Calculations on Hf2TaRh5 (Pbam) with r2SCAN yield an unscreened free-electron (Drude) plasma energy of 2.87 eV, a minimum unscreened ħω_p over polarizations of 2.53 eV, an energy of the lowest-lying plasmon of 11.38 eV, an α_s (opaque sample) of 44 %, a daylight transmission at 10 nm thickness of 21 % and a width of the hyperbolic region of 0.00 eV.